Task: estimate the PET-OMat-S (machine-learned potential) result for a (110)-oriented surface of NdN (space group Fm3̄m) (5.3 Å slab).
Answer: E_surf 1.88 J/m²

Q: What does DFT-PBEsol give for ZrHf₃Mg₃ (space group P6₃/m)?
A: The bulk modulus B_0 is 76 GPa.